Calculations on an N dangling bond (backed by two Si) near the interface of SiO2 on Si3N4 (model 2) (z = 1.2 Å into amorphous Si$_{3}$N$_{4}$, with z = 0 at interface 2) with HSE06 hybrid DFT (remark: one site in one model; this method missed its lab check) yield a 0/-1 trap level above the valence band edge of amorphous Si$_{3}$N$_{4}$ of 1.56 eV.